crystal	space group	case	theory	remark	vacancy-induced change in total magnetic moment [μ_B]
angelellite (Fe4O3(AsO4)2)	#2	V_O× center	r²SCAN+U	-	0.00
rhombohedral Mg2Pt3Sn2	#160	V_Mg× center	DFT-r2SCAN	-	0.00
Hf3C2N	P-3m1	neutral N vacancy	DFT-r2SCAN	-	0.00
Sr2PdZn	Amm2	neutral Zn vacancy	DFT-r2SCAN	-	0.00
HfZr4N4	I4/m	neutral N vacancy	DFT-r2SCAN	-	0.00
triclinic Fe2GeO5	#2	V_O× center	DFT-r2SCAN	-	0.62
monoclinic KAgZrS3	#11	V_S× center	r²SCAN+rVV10	-	0.00
defect chalcopyrite zinc aluminum selenide	-	V_Se× center	DFT-r2SCAN	-	0.00
Zn4OS3	P-43m	neutral Zn vacancy	DFT-r2SCAN	-	0.00
rhombohedral Zn2Fe3CrO8	#166	V_Fe× center	r²SCAN+U	-	-3.98
orthorhombic Ag2CdGeS4	#31	V_S× center	DFT-HSE06	-	0.00
Ga2AlAsSe3	Cm	neutral Al vacancy	DFT-r2SCAN	-	0.00
rhombohedral CaTi(BO3)2	#148	V_Ti× center	DFT-r2SCAN	-	0.00
tetragonal Al2SiTe	#122	V_Te× center	DFT-r2SCAN	-	0.00
orthorhombic Dy2Au3Ga5	#36	V_Ga× center	DFT-r2SCAN	4f moments left out	0.00
Cs2V4O9	I-42d	neutral O vacancy	DFT-r2SCAN	-	2
tetragonal CuCd2AlTe4	#121	V_Cd× center	DFT-r2SCAN	-	0.00
orthorhombic Cs2Pd3S4	#69	V_S× center	DFT-r2SCAN	-	0.00
pyrochlore lutetium stannate	-	V_O× center	DFT-r2SCAN	-	0.00
tetragonal Ta3MoN2	#99	V_N× center	DFT-r2SCAN	-	0.00
corundum-type indium sulfide	-	V_In× center	DFT-r2SCAN	-	1
orthorhombic Mg2Cd3Se5	#36	V_Se× center	r²SCAN+rVV10	-	0.00
Mg3NiO4	Pm-3m	neutral O vacancy	r²SCAN+U	-	0.00
orthorhombic Cd2ZnSe2S	#36	V_Se× center	r²SCAN+rVV10	-	0.00